Calculated properties

MACE-MPA-0 (machine-learned potential) predicts that substitutional Co on the Ir site (Co_Ir) in cubic IrMnHf2 in Fm-3m (1 of 8 replaced) has a ΔE_sub of 1.36 eV.

MACE-MPA-0 (machine-learned potential) predicts that a (10-10)-oriented surface of hexagonal Cu4Hf3Si2 in P-62m (10.8 Å thin film) has a surface energy σ of 2.10 J m⁻².

HSE gives a neutral Zn vacancy in HfTiZn2 in Fm-3m (32-atom cell, from the pure elements) (remark: doubtful: it includes the strain energy of another functional's geometry) a formation enthalpy of 1.97 eV.

GGA-PBEsol gives the (110) surface of Y5AuCu4 in P4/mmm (9.8 Å film) a WF of 3.28 eV.

HSE03 gives a (100)-oriented surface of tetragonal Au2YbSi2 in I4/mmm (10.6 Å thin film) a WF of 4.42 eV.

HSE06+D3(BJ) gives triclinic diarsenic tritelluride (As2Te3) in P-1 (remark: doubtful) a computed ε(lowest unoccupied) − ε(highest occupied) of 0.131 eV.

r²SCAN predicts that a neutral Cu interstitial defect (Cu_i) in trigonal AlInCaF6 in P312 (27-site supercell) has a total magnetic moment per cell of 1 μ_B and a largest local spin magnetic moment μ_spin of 0.168 μ_B.

r²SCAN predicts that a (100)-oriented surface of orthorhombic CaNaClBr2 in Cmcm (8.2 Å thin film) has a mean nearest-neighbour distance of 2.746 angstrom, a film thickness measured between the outermost atomic centers of 6.988 angstrom and a closest atom–atom distance of 2.640 angstrom.

r²SCAN+rVV10 predicts that monoclinic Nb2Ti3C4 in C2/m has a density of states N(E) averaged over approximately E_F ± 0.4 eV of 0.337 states/eV per atom.

HSE gives Pd8Te in I4/mmm a computed bandgap of 0.00 eV.

r²SCAN+D3(BJ) predicts that triclinic Hg6As3PCl4 in P1 has an average volume per atom of 28.2 A^3/atom.

MACE-MPA-0 (machine-learned potential) predicts that neutral Cu on the Co site (Cu_Co) in orthorhombic Al6CuCo in Pmmm (pure-element reservoirs, 32-atom supercell) has a formation enthalpy of 0.74 eV.

AM05 gives a (010)-oriented surface of monoclinic CsBC2F8 in P21/m (7.5 Å thin film) a valence band maximum below the vacuum level of 7.03 eV.

GGA-PBEsol gives neutral Cu on the Zr site (Cu_Zr) in tetragonal CuZr2Hf in P4/mmm (pure-element reservoirs, 32-atom supercell) a formation enthalpy of 0.86 eV.

r²SCAN+SOC gives substitutional Y on the Sc site (Y_Sc) in tetragonal Sn2Cu5Sc in P4/mmm (1 of 4 replaced) a ΔE_sub of 0.17 eV.

r²SCAN gives substitutional Pt on the Ni site (Pt_Ni) (next to 2 Cu, 6 Fe and 4 Ni) in orthorhombic CuNi6Fe5 in Cmmm (1 of 18 replaced) a density of states N(E) averaged over approximately E_F ± 0.4 eV of 0.608 states/eV per atom, a spin polarization P close to the Fermi level of -56.44 %, a total magnetic moment per cell of 56.9 μ_B and a largest local spin magnetic moment μ_spin of 3.154 μ_B.

r²SCAN gives tetragonal AlAgMg2S4 in I-42m a hole effective mass m_h* harmonically averaged over directions of 1.766 m_e.

LDA predicts that a neutral missing Ge atom (v_Ge) in alpha-cristobalite germanium(IV) oxide in P41212 (24-site supercell) has a total magnetic moment per cell of 4 μ_B and a largest local spin magnetic moment μ_spin of 0.818 μ_B.

HSE gives a neutral missing La atom (v_La) in tetragonal Ni3La2MgSb4 in P-4m2 (30-site supercell) a density of states N(E) averaged over approximately E_F ± 0.4 eV of 0.321 states/eV per atom.

rev-vdW-DF2 gives triclinic BiAuSbF12 in P1 an average volume per atom of 15.1 A^3/atom.

r²SCAN+D3(BJ)-ATM gives substitutional Sn on the Ga site (Sn_Ga) (site 2 of 6) in a sheet of Ga6Te5Se (1 of 18 replaced) (remark: doubtful) a ΔE_sub of 1.23 eV.

HSE predicts that RaThN2 in P63/mmc has a computed largest energy gap near the Fermi level of 1.219 eV and a computed ε(lowest unoccupied) − ε(highest occupied) of 1.219 eV.

r²SCAN+rVV10 gives substitutional Bi on the Ag site (Bi_Ag) in α′-InAg3 (1 of 24 replaced) (remark: doubtful) a density of states N(E) averaged over approximately E_F ± 0.4 eV of 0.282 states/eV per atom.

HSE predicts that substitutional Y on the Ca site (Y_Ca) in tetragonal Al4InPt3Ca2 in P-4m2 (25% Y doping) has a density of states N(E) averaged over approximately E_F ± 0.4 eV of 0.413 states/eV per atom.